V_O–N complex near the a-Al2O3/β-Ga2O3(-201) interface, 1.1 angstroms inside the Al2O3 (amorphous) from interface 1
functional: HISS
remark: one site in one model; the same calculation in HSE06 missed its lab check
(+3/+2) CTL referenced to the VBM of β-Ga2O3: 1.12 eV
(+2/0) CTL referenced to the VBM of β-Ga2O3: 2.65 eV
(0/-1) CTL referenced to the VBM of β-Ga2O3: 3.84 eV

an O vacancy near the interface of amorphous SiO2 on β-Ga2O3(-201), 0.4 Å into the amorphous SiO2 from interface 2, at a site bonded to 2 Ga + 1 Si
functional: DFT (r2SCAN)
remark: one site in one model; the same calculation in HSE06 missed its lab check
(+2/+1) CTL referenced to the VBM of β-Ga2O3: 2.51 eV
(+1/0) CTL referenced to the VBM of β-Ga2O3: 2.77 eV